Calculated properties

| compound | space group | case | functional | remark | surface energy [J m-2] |
|---|---|---|---|---|---|
| (110)-oriented PtZn4 surface | Cmcm | - | r2SCAN | - | 1.1 |
| (221)-oriented TaO surface | Pm-3m | - | r2SCAN | - | 2.5 |
| CuScS2 | P3m1 | (11-20) surface | r2SCAN | - | 0.7 |
| (010)-oriented Ga6O3N4 surface | Imm2 | - | r2SCAN | may be polar | 1.4 |
| (0001)-oriented YBiTe3 surface | R-3m | - | r2SCAN+rVV10 | - | 0.1 |
| (110)-oriented La3Cu3Bi2Sb2 surface | I2_13 | - | r2SCAN | - | 1.0 |
| (-112)-oriented LiMoOBr2F3 surface | P-1 | - | r2SCAN+rVV10 | perhaps lowered by a distortion | 0.1 |
| (01-12)-oriented 9R-BaMnO3 surface | R-3m | - | r2SCAN+U | - | 1.1 |
| (101)-oriented CaGdTiNbO7 surface | Imma | - | r2SCAN | - | 1.4 |
| (331)-oriented AgS surface | F-43m | - | r2SCAN | perhaps lowered by a distortion | 0.1 |
| (0001)-oriented Cr3Os7C2 surface | P-6m2 | - | r2SCAN | - | 2.9 |
| Sr2AgHgCdV3O12 | Ibca | (101) surface | r2SCAN | perhaps lowered by a distortion | 0.8 |
| (11-20)-oriented MoAs2Te2 surface | P3m1 | - | r2SCAN | - | 0.8 |
| Cs2TeSeS | Cc | (010) surface | r2SCAN+rVV10 | - | 0.3 |
| (102)-oriented defect chalcopyrite HgGa2Se4 surface | I-4 | - | r2SCAN+rVV10 | - | 0.6 |
| (001)-oriented Ge2ON2 surface | Cmc2_1 | - | r2SCAN | may be polar | 1.9 |
| (NO)(B2F7) | P2_1 | (021) facet | r2SCAN+rVV10 | - | 0.2 |
| (11-2)-oriented K4ZnO3 surface | Cc | - | r2SCAN | - | 0.4 |
| (201)-oriented Mg2MnNb2O8 surface | C2/c | - | r2SCAN+U | - | 1.1 |
| (01-15)-oriented CaYTa2O3N3 surface | R3 | - | r2SCAN | - | 1.6 |
| (010)-oriented ZnBe2Te3 surface | Cc | - | r2SCAN | - | 0.4 |
| (100)-oriented NiBeP surface | Pnma | another cut, no spin | r2SCAN | perhaps lowered by a distortion | 0.6 |
| (301)-oriented Nb4NiGe surface | I422 | no spin | r2SCAN | - | 2.6 |
| (0001)-oriented Zn3Al3N5 surface | R3m | - | r2SCAN | may be polar | 1.4 |
| (0001)-oriented LiIrMo3O8 surface | P6_3mc | - | r2SCAN+U | may be polar | 1.6 |
| Zn2I3Br3 | C2 | (110) surface | r2SCAN | - | 0.2 |
| (01-13)-oriented Rb3Au3Zn4 surface | P-3m1 | - | LDA | - | 0.5 |
| (10-11)-oriented HgIn surface | R-3m | - | r2SCAN+rVV10 | - | 0.6 |
| sulvanite (Cu3VS4) | - | (311) facet | r2SCAN+rVV10 | may be polar | 0.8 |
| (11-20)-oriented Pt2InAs surface | P-6m2 | - | r2SCAN+rVV10 | - | 1.2 |
| (201)-oriented Cs2Si2Te2Se3 surface | P2_13 | - | r2SCAN+rVV10 | perhaps lowered by a distortion | 0.2 |
| (103)-oriented Ba3Sb2 surface | Fddd | - | r2SCAN | - | 0.3 |